Compound & Space group & System & Functional & Result \\
\hline
AlScO$_{3}$ & #161 & under biaxial strain of +1.6% in the (0001) plane & rigid-ion Morse (force field) & energy relative to the unstrained structure 7.540 meV/atom; direction-averaged in-plane stress σ$_{ip}$ (positive for tension) 7.373 GPa \\
Co$_{4}$LaB & #191 & - & DFT-PBE & mean atomic volume 13 Å³/atom \\